Computed values

| Crystal | Space group | Case | Theory | Remark | Result | experimental value |
|---|---|---|---|---|---|---|
| LuZrSb | I4/mmm | - | PET-OMat-S (machine-learned potential) | - | atomic volume 24 Å3/atom | - |
| Na2HgO2(110) | I4/mmm | 9.8 Å thick film | DFT-PBE | - | ionization potential (IP) 4.8 eV | - |
| Ti4Nb3Al9 | P4/mmm | Ti-site vanadium (site 2 of 3), 1 out of 8 | PET-OMat-S (machine-learned potential) | - | substitution energy 0.5 eV | - |
| HfZrVN3(11-20) | P3m1 | 6.3 Å thick film | DFT-PBE | doubtful | surface energy γ 2.3 J/m² | - |
| IrO2 | P42/mnm | (001) surface, 7.9 Å film | DFT-PBE | - | electronic density of states near the Fermi level (within about 0.2 eV) 0.856 states/eV per atom | - |
| delta-TiH2 | Fm-3m | (111) surface, 7.7 Å film | DFT-PBE | - | film thickness t from the outermost nuclear positions 6.862 Å; minimum nearest-neighbour distance 1.908 Å | - |
| chalcopyrite CuInSe2(110) | I-42d | 6.2 Å thick film | DFT (LDA) | - | conduction band minimum below the vacuum level 4.4 eV | CuInSe2 (I-42d): electron affinity 4.6 eV |
| 4H diamond (C) | P6_3/mmc | (0001)-oriented surface, 16.5-Å-thick slab passivated with hydrogen | DFT-PBEsol | - | ionization potential (IP) 3.3 eV | - |